Task: estimate the ωB97M-V//ωB97X-D3(BJ) result for gaseous Ni(tmeda)(C2H5)Cl (tmeda: tetramethylethylenediamine) (remark: a ground state's spin is unsure).
Answer: spin multiplicity M of the ground electronic state 3

Task: estimate the ωB97M-V//ωB97X-D3(BJ) result for gaseous Mo(CH3O)Br3.
Answer: spin multiplicity M of the ground electronic state 3

Q: What does ωB97M-V//ωB97X-D3(BJ) give for gaseous Ir(OH)2F4?
A: The spin multiplicity M of the ground electronic state is 4.

Q: What does ωB97M-V//ωB97X-D3(BJ) give for gaseous Ru(Me-amd)2(NH2)2(CO) (Me-amd: N,N'-dimethylacetamidinate) (remark: a species has a lower, rearranged form)?
A: The spin multiplicity M of the ground electronic state is 1.

Q: What does ωB97M-V//ωB97X-D3(BJ) give for gaseous Ni(CH3N(CH3)NH)Cp?
A: The spin multiplicity M of the ground electronic state is 1.

Task: estimate the ωB97M-V//ωB97X-D3(BJ) result for gaseous Rh(cyclo[CH2CHCHCHCHCH])(MeCp).
Answer: spin multiplicity M of the ground electronic state 2

Q: What does ωB97M-V//ωB97X-D3(BJ) give for gaseous NiCl2(CO)3?
A: The spin multiplicity M of the ground electronic state is 3.

Task: estimate the ωB97M-V//ωB97X-D3(BJ) result for gaseous FeCpMe(CO)2⁺ (cation of: dicarbonyl(cyclopentadienyl)(methyl)iron).
Answer: spin multiplicity of the lowest electronic state 2

Q: What does ωB97M-V//ωB97X-D3(BJ) give for gaseous Rh(NH3)⁻ (in loosely held pieces, anion of: amminerhodium)?
A: The spin multiplicity of the lowest electronic state is 3.

Q: What does ωB97M-V//ωB97X-D3(BJ) give for gaseous TaCl2(OH)⁻ (rearranged, anion of: dichloro(hydroxo)tantalum)?
A: The spin multiplicity of the lowest electronic state is 2.

Q: What does ωB97M-V//ωB97X-D3(BJ) give for gaseous Zr(CH3NCH2)(N(CH3)2)3?
A: The spin multiplicity M of the ground electronic state is 2.

Q: What does ωB97M-V//ωB97X-D3(BJ) give for gaseous W(OOH)Br4?
A: The spin multiplicity M of the ground electronic state is 2.

Q: What does ωB97M-V//ωB97X-D3(BJ) give for gaseous Co(SiHCl2)(tmeda)Cl (tmeda: tetramethylethylenediamine)?
A: The spin multiplicity M of the ground electronic state is 4.

Task: estimate the ωB97M-V//ωB97X-D3(BJ) result for gaseous Ni(allyl)(hfac)⁻ (anion of: (allyl)(hexafluoroacetylacetonato)nickel).
Answer: spin multiplicity of the lowest electronic state 2